Calculated properties

Crystal  Symmetry  System  experimental value  Functional  Theoretical band gap [eV]
AgAlTe₂  P4₁2₁2  -  AgAlTe2 (chalcopyrite, I-42d): band gap 2.35 eV  HSE06 hybrid DFT  2.05
Mn₄Te₃Se  I-42m  -  -  HSE06 hybrid DFT  2.80
BeScAlS4  Pnma  -  -  r2SCANh  2.60
Na₇Pd₃Pb₅  P31m  -  -  r2SCAN meta-GGA  0.00
3R-LaCuO₂  -  -  -  HSE06 hybrid DFT  3.91
CoZnAl₂  P4₂nm  -  -  r2SCAN meta-GGA  0.00
BiNbO₄  Pnc2  -  BiNbO4 (phase not stated): band gap 2.6 eV  HSE06 hybrid DFT  4.06
BaCd₂TlSb₃  Imm2  -  -  HSE06 hybrid DFT  0.41
GaIr₃Se₅  Pmn2₁  -  -  HSE06 hybrid DFT  0.67
LiB₃O₅  P1  start: r²SCAN  LiB3O5 (Pna21): band gap 7.78 eV (298 K, direct)  GW (G0W0 from r2SCAN)  10.21
ThTiO₄  I4₁/a  -  -  HSE06 hybrid DFT  5.52
Ba₃Mn₂O₅(OH)₂  C2  -  -  r2SCAN+rVV10  0.56